First-principles data

r²SCAN predicts that a (0001)-oriented film of WSi₂ (~9 Å thick, outermost Si replaced by As) has a work function of 4.15 eV.
vdW-DF predicts that a neutral vacant Na site in NaBiF₆ (Fm3̄m, #225) (32-atom host supercell) (remark: doubtful) has a net spin moment of the cell of 0.996 μB.
PBE gives N substituting for O in CeO2 (I4/mmm) (under +1.6% of biaxial strain in the (001) plane, 1 in 16) a lattice constant a of 3.925 Å, a lattice constant c of 5.400 Å, a mean distance from the doped site to its 4 nearest neighbours of 2.402 Å and a change in volume per atom of -0.262 %.
PET-OMAD-S+D3(BJ) (machine-learned potential) gives ordered W₀.₇₅Mo₀.₂₅S₁.₇₅Te₀.₂₅ (Cm, #8) a volume of 17.4 Å³/atom.
PBE0@PBE gives a sheet of HfSSe (P3m1) (2 layers) a calculated band gap of 2.12 eV.
MACE-MPA-0 (machine-learned potential) gives a (010)-oriented ordered Ga₀.₄Al₀.₆P surface (Cm, #8) (3.9-Å-thick slab) a surface energy of 0.73 J/m2.
WC+SOC predicts that a (110)-oriented zinc-blende GaN surface (F4̄3m, #216) (9.5-Å-thick slab) has an ionization energy of 5.86 eV. In the lab, GaN (P63mc) shows an ionisation energy of 7.5 eV (p-type; sum of electron affinity and band gap).
PBEsol gives a (110)-oriented Hf₂RuNi surface (P4/mmm, #123) (6.8-Å-thick slab) a calculated band gap of 0.00 eV.